Calculated properties

Task: estimate the PBEsol result for Si: silicon with 2 O and 1 S added, and 1 Si removed, in charge state +2, structure ae7efd.
Answer: ΔE vs. initial structure -0.10 eV